Computed values

1. Hf$_{3}$Mo$_{2}$Pd (010) surface (space group Cmmm, No. 65), film thickness 20.6 Å: LDA (VWN) (remark: doubtful: it includes the strain energy of another functional's geometry) γ$_{surf}$ 2.79 J/m^2